Calculated properties

crystal	symmetry	system	functional	remark	result
In2GeSiO7	Cm	neutral Si vacancy, 44-atom cell	DFT-PBEsol	doubtful: the cell isn't fully relaxed	total magnetization of the cell 2 μB; highest spin moment of any atom 0.697 μB
SnGe₈C	R3m, #160	-	r²SCAN+rVV10	-	density of states N(E) averaged over approximately EF ± 0.2 eV 0.077 states/eV per atom
IrCu3	P63/mmc	neutral Ir vacancy, 24-atom cell	DFT-PBEsol	-	density of states N(E) averaged over approximately EF ± 0.4 eV 0.848 states/eV per atom
CuLaO₃	R3̄c, #167	Re_Cu, on 1 of 8 sublattice sites	r²SCAN+SOC	doubtful: it includes the strain energy of another functional's geometry	substitutional energy -4.89 eV
Sn₆SiO₈	F4̄3m, #216	Ge_Sn, doped with 16.7% germanium	HISS	-	computed widest gap in the density of states around EF 2.636 eV; computed ε(lowest unoccupied) − ε(highest occupied) 2.636 eV
Ru2GeSi	P21	(001) surface, 9.5 Å film	DFT-r2SCAN	-	electron work function 4.61 eV
HgScCsF₆	P312, #149	O_F, doped with 5.56% oxygen	DFT-HSE06	-	a-axis lattice constant 5.949 Å; c-axis length 6.302 Å; mean nearest-neighbor distance dNN of the dopant site 2.090 Å; volume change per atom 0.755 %
Al₃Ni₂La	P6/mmm, #191	-	DFT (LDA)	-	density of states N(E) averaged over approximately EF ± 0.4 eV 0.641 states/eV per atom